Simulation summary

A (100)-oriented surface of Ca₂AlF₈ (calcium aluminum fluoride) (space group C2/m) (4.4 Å slab) was studied in WC (remark: doubtful: the average over energy may be far from the value at the Fermi level itself, and can even change the other way), where its electronic DOS in a window of about ±0.2 eV centered on the Fermi energy equals 0.598 states/eV per atom.

the Rb-Na-Au-Bi compound RbNa₂Au₃Bi₂ (space group R-3m) was studied in r2SCAN, where its hole conductivity effective mass (directional harmonic mean) equals 0.090 m_e.